Crystal; Space group; Method; Result
La4Cu6MnS10; P-1; r2SCAN+SOC; "orbital moments (spins along [−0.43 1 0.30], Mn) 0.005 μB; orbital moments (spins along [0.20 −0.38 1], Mn) 0.004 μB"
ZrNi5Pt6; Cmmm; r2SCAN+SOC; "orbital moments (spins along a, Zr) -0.009 μB; orbital moments (spins along c, Zr) -0.014 μB"
Co3FeLaB; P6/mmm, hexagonal; r2SCAN+SOC; orbital moments (spins along a, Fe) 0.057 μB
CrH2F2; C2/m; r2SCAN+SOC; orbital moments (spins along [1 0 0.92], Cr) -0.010 μB
LaYIrO6; P-31c; r2SCAN+SOC; "orbital moments (spins along [102], Ir) -0.031 μB; orbital moments (spins along [102], O) 0.010 μB; orbital moments (spins along [120], Ir) -0.026 μB; orbital moments (spins along [120], O) 0.011 μB"
Cr2MnC; Cmcm; r2SCAN+SOC; "orbital moments (spins along c, Cr) -0.006 μB; orbital moments (spins along c, Mn) 0.005 μB; orbital moments (spins along b, Mn) 0.011 μB"
Pd9Mn2Ta; P4/mmm, tetragonal; r2SCAN+SOC; "orbital moments (spins along c, Mn) 0.018 μB; orbital moments (spins along a, Mn) 0.017 μB"
MnIr5Ga4; P4/mmm; r2SCAN+SOC; "orbital moments (spins along c, Mn) 0.050 μB; orbital moments (spins along a, Mn) 0.048 μB"